First-principles data

Within PBEsol, Ba3Mg6CuAg2In3 (space group Fmm2) is found to have an average distance d_avg from Cu to the 5 nearest atoms of 2.677 Å.